Calculated properties

crystal; system; functional; remark; net Ir gain per ALD cycle at a substrate temperature of 100 °C [atoms/nm²]; net Ir gain per ALD cycle at a substrate temperature of 200 °C [atoms/nm²]; net Ir gain per ALD cycle at a substrate temperature of 300 °C [atoms/nm²]; net Ir gain per ALD cycle at a substrate temperature of 400 °C [atoms/nm²]
thermal ALD of iridium from (ethylcyclopentadienyl)(1,5-cyclooctadiene)iridium and H₂O on Ir(100); doses: 10 Pa for 2 s then 100 Pa for 10 s, with 5 s purges, cod: 1,5-cyclooctadiene; a mean-field microkinetic model on RPBE//rev-vdW-DF2 (worse than guessing on published processes); "this model missed its lab check; the model has no sink for the precursor's carbon, so any that stays limits growth; no growth of Ir; that may be false, as this functional puts deposition too far uphill"; 0.00; 0.00; 0.00; 0.00